Simulation summary

Y(EtCp)3 adsorbed on bare Cu(111), adsorbed without dissociation, 0.67/nm² by r2SCAN+rVV10 => shortest C_ads–Cu_surf bond distance 2.33 Å, maximum change in Y–C bond length upon adsorption 0.144 Å, largest change in C–C bond distance upon adsorption 0.016 Å